Within transition-state theory on rev-vdW-DF2//r2SCAN+rVV10, the reaction Mo(CO)6 → Mo(CO)5* + CO* at a full inhibitor layer of acetylacetone (enol) (bound by Hacac → C5H7O2* + ½ H2; 2.7 per nm²) on W (110), bare (in-plane cell area 1.48 nm², pressure of the gas 10 Pa) (remark: not checked against measurements; from a constrained structure, not a true saddle; other bonds change too; the inhibitors move aside, over an unknown barrier; the top may be a constrained point on the way into the layer; with estimated vibrations) is found to have an Arrhenius activation energy of the reaction from the adsorbed state at 250 °C of 2.18 eV, a log10 of the first-order rate constant for reaction of the adsorbed species, in s⁻¹, at 250 °C of -10.6, a base-10 logarithm of the reverse rate coefficient in s⁻¹ at 250 °C of -0.4 and a log10 of the forward turnover frequency in s⁻¹ at 250 °C, neglecting the reverse reaction of -20.9.

The reaction RuO4 → RuO4* (between the inhibitors) at a full inhibitor layer of benzotriazole (bound by benzotriazole → C6H4N3* + ½ H2; 4.7 per nm²), less one molecule per cell, on Cu (111), bare (in-plane cell area 1.48 nm², pressure of the gas 10 Pa) was studied in transition-state theory on r2SCAN+rVV10 (remark: not checked against measurements; from a constrained structure, not a true saddle; the adsorbed precursor is ionized, so this holds only at about one per cell; the inhibitors move aside, over an unknown barrier; the top may be a constrained point on the way into the layer; with estimated vibrations), where its Arrhenius activation energy of the reaction from the adsorbed state at 250 °C equals 0.27 eV, its log₁₀ of the Arrhenius prefactor for the surface reaction starting from the adsorbed state, in s⁻¹, at 250 °C equals 12.1 and its log10 of the first-order rate constant for reaction of the adsorbed species, in s⁻¹, at 250 °C equals 9.4.

The reaction O-H* + HfCl4 → O-HfCl3* + HCl at a full inhibitor layer of tris(dimethylamino)(methyl)silane (bound by SiMe(NMe2)3 + H* → SiC5H15N2* + C2H7N; 1.4 per nm²), less one molecule per cell, on OH-terminated amorphous SiO2 (4.1 OH nm⁻²) (in-plane cell area 1.45 nm², pressure of the gas 10 Pa) was studied in transition-state theory on ωB97M-V//r2SCAN+rVV10 (remark: not checked against measurements; one patch of a glass that a learned potential made; the slab has a lower form; with estimated vibrations), where its Arrhenius activation energy of the reaction from the adsorbed state at 250 °C equals 0.73 eV, its log10 of the first-order rate constant for reaction of the adsorbed species, in s⁻¹, at 250 °C equals 6.1, its base-10 logarithm of the reverse rate coefficient in s⁻¹ at 250 °C equals 8.8, its Arrhenius activation energy for product desorption into the gas phase at 250 °C equals 0.42 eV, its log10 of the desorption rate constant of the gaseous product in s⁻¹ at 250 °C equals 11.5 and its log10 of the reactive sticking coefficient at 250 °C equals 0.0.

The reaction Si-H* + SiMe3(NMe2) → Si-NMe2* + SiHMe3 (SiMe3(NMe2) = (dimethylamino)trimethylsilane) on β-Si3N4(0001) with a mixed termination of Si-H at 6.0 nm⁻² and NH at 6.0 nm⁻² (in-plane cell area 1.50 nm², pressure of the gas 10 Pa) was studied in transition-state theory on optB88-vdW//r2SCAN+rVV10 (remark: r2SCAN+rVV10 missed its lab check on sticking probabilities; with estimated vibrations), where its Arrhenius activation energy of the reaction from the adsorbed state at 250 °C equals 2.24 eV, its log10 of the first-order rate constant for reaction of the adsorbed species, in s⁻¹, at 250 °C equals -11.4, its base-10 logarithm of the reverse rate coefficient in s⁻¹ at 250 °C equals -8.2 and its log10 of the reactive sticking coefficient at 250 °C equals -23.1.

Within transition-state theory on optB88-vdW//r2SCAN+rVV10, the reaction O-H* + HfCl4 → O-HfCl3* + HCl on (-111) facet of monoclinic HfO2 bearing 2.3 terminal and 2.3 bridging hydroxyl (OH) groups per square nanometer (in-plane cell area 1.31 nm², pressure of the gas 10 Pa) (remark: r2SCAN+rVV10 missed its lab check on sticking probabilities; the saddle may be that of another motion; with estimated vibrations) is found to have an Arrhenius activation energy of the reaction from the adsorbed state at 250 °C of 0.47 eV, a log10 of the first-order rate constant for reaction of the adsorbed species, in s⁻¹, at 250 °C of 7.8, a base-10 logarithm of the reverse rate coefficient in s⁻¹ at 250 °C of 12.7 and a log10 of the reactive sticking coefficient at 250 °C of 0.0.

Within transition-state theory on rev-vdW-DF2//r2SCAN+rVV10, the reaction [C6H5N]H* + Ru(EtCp)2 → [C6H5N]Ru(EtCp)* + EtCpH (Ru(EtCp)2 = bis(ethylcyclopentadienyl)ruthenium) at a full inhibitor layer of aniline (bound by aniline + OH* → C6H6N* + H2O; 3.9 per nm²) on OH-terminated amorphous Ta2O5 (4.7 OH nm⁻²) (in-plane cell area 1.27 nm², pressure of the gas 10 Pa) (remark: not checked against measurements; a higher saddle may lie on the way; a spectator ligand has slipped on or left its metal; an unconfirmed saddle; one patch of a glass that a learned potential made; the slab has a lower form; with estimated vibrations) is found to have an Arrhenius activation energy of the reaction from the adsorbed state at 250 °C of 3.79 eV, a log10 of the first-order rate constant for reaction of the adsorbed species, in s⁻¹, at 250 °C of -24.5, a base-10 logarithm of the reverse rate coefficient in s⁻¹ at 250 °C of 7.2 and a log10 of the reactive sticking coefficient at 250 °C of -37.6.

Within transition-state theory on rev-vdW-DF2//r2SCAN+rVV10, the reaction AlMe3 → C3H8Al* + H* (by C-H scission; AlMe3 = trimethylaluminium) at a full inhibitor layer of bis(dimethylamino)dimethylsilane (bound by SiMe2(NMe2)2 → SiC6H17N2* + ½ H2; 1.9 per nm²) on Ru (0001), bare (in-plane cell area 1.57 nm², pressure of the gas 10 Pa) (remark: not checked against measurements; an unconfirmed saddle; other bonds change too; the inhibitors move aside, over an unknown barrier; with estimated vibrations) is found to have an Arrhenius activation energy of the reaction from the adsorbed state at 250 °C of 0.38 eV, a log10 of the first-order rate constant for reaction of the adsorbed species, in s⁻¹, at 250 °C of 9.4, a base-10 logarithm of the reverse rate coefficient in s⁻¹ at 250 °C of 6.4 and a log10 of the reactive sticking coefficient at 250 °C of -0.2.

The reaction HfCl4 → HfCl3* + Cl* at a full inhibitor layer of (dimethylamino)trimethylsilane (bound by SiMe3(NMe2) → SiC5H14N* + ½ H2; 2.0 per nm²), less one molecule per cell, on Mo (110), bare (in-plane cell area 1.54 nm², pressure of the gas 10 Pa) was studied in transition-state theory on optB88-vdW//r2SCAN+rVV10 (remark: not checked against measurements; with estimated vibrations), where its Arrhenius activation energy of the reaction from the adsorbed state at 250 °C equals 0.17 eV, its log10 of the first-order rate constant for reaction of the adsorbed species, in s⁻¹, at 250 °C equals 11.5, its base-10 logarithm of the reverse rate coefficient in s⁻¹ at 250 °C equals 12.0 and its log10 of the forward turnover frequency in s⁻¹ at 250 °C, neglecting the reverse reaction equals 4.1.

The reaction O-H* + MoO2Br2 → O-MoO2Br* + HBr on amorphous TiO2 with 4.1 OH per nm² (1.46 nm² cell, gas at 10 Pa) was studied in transition-state theory on r2SCAN+rVV10 (remark: this method missed its lab check on sticking probabilities; a higher saddle may lie on the way; a lower path may exist; one patch of a glass that a learned potential made), where its Arrhenius activation energy of the reaction from the adsorbed state at 250 °C equals 0.45 eV, its log₁₀ of the Arrhenius prefactor for the surface reaction starting from the adsorbed state, in s⁻¹, at 250 °C equals 13.3, its log10 of the first-order rate constant for reaction of the adsorbed species, in s⁻¹, at 250 °C equals 8.9, its base-10 logarithm of the reverse rate coefficient in s⁻¹ at 250 °C equals 11.1 and its log10 of the reactive sticking coefficient at 250 °C equals 0.0.

The reaction N-H* + butanal → N-(butanal·H)* on AlN(0001) with 3/4 ML NH2 and 1/4 ML NH3 on the top-layer Al atoms (in-plane cell area 1.00 nm², pressure of the gas 10 Pa) was studied in transition-state theory on ωB97M-V//r2SCAN+rVV10 (remark: r2SCAN+rVV10 missed its lab check on sticking probabilities; a lower, reacted state exists; the polar slab has an unscreened field), where its Arrhenius activation energy of the reaction from the adsorbed state at 250 °C equals 0.90 eV, its log10 of the first-order rate constant for reaction of the adsorbed species, in s⁻¹, at 250 °C equals 2.0, its base-10 logarithm of the reverse rate coefficient in s⁻¹ at 250 °C equals 10.4 and its log10 of the forward turnover frequency in s⁻¹ at 250 °C, neglecting the reverse reaction equals -5.8.

Within transition-state theory on rev-vdW-DF2//r2SCAN+rVV10, the reaction O-H* + MoO2Cl2 → O-MoO2Cl* + HCl at a full inhibitor layer of bis(dimethylamino)dimethylsilane (bound by SiMe2(NMe2)2 + H* → SiC4H12N* + C2H7N; 1.8 per nm²), less one molecule per cell, on OH-terminated amorphous Al2O3 (7.2 OH nm⁻²) (in-plane cell area 1.11 nm², pressure of the gas 10 Pa) (remark: not checked against measurements; one patch of a glass that a learned potential made; the slab has a lower form; with estimated vibrations) is found to have an Arrhenius activation energy of the reaction from the adsorbed state at 400 °C of 0.65 eV, a log10 of the first-order rate constant for reaction of the adsorbed species, in s⁻¹, at 400 °C of 8.4, a base-10 logarithm of the reverse rate coefficient in s⁻¹ at 400 °C of 8.7, an Arrhenius activation energy for product desorption into the gas phase at 400 °C of 0.41 eV, a log10 of the desorption rate constant of the gaseous product in s⁻¹ at 400 °C of 12.4 and a log10 of the reactive sticking coefficient at 400 °C of -0.5.

The reaction MoO2Cl2 → MoOCl2* + O* at a full inhibitor layer of 3-hexyne (bound by hexyne → C6H9* + H*; 2.6 per nm²) on bare C54-TiSi2(001) (1.57 nm² cell, gas at 10 Pa) was studied in transition-state theory on r2SCAN+rVV10 (remark: not checked against measurements; from a constrained structure, not a true saddle; its electronic state is in doubt; the slab has a lower form; with estimated vibrations), where its Arrhenius activation energy of the reaction from the adsorbed state at 400 °C equals 0.94 eV, its log₁₀ of the Arrhenius prefactor for the surface reaction starting from the adsorbed state, in s⁻¹, at 400 °C equals 13.2, its log10 of the first-order rate constant for reaction of the adsorbed species, in s⁻¹, at 400 °C equals 6.2, its base-10 logarithm of the reverse rate coefficient in s⁻¹ at 400 °C equals 11.0 and its log10 of the forward turnover frequency in s⁻¹ at 400 °C, neglecting the reverse reaction equals 4.2.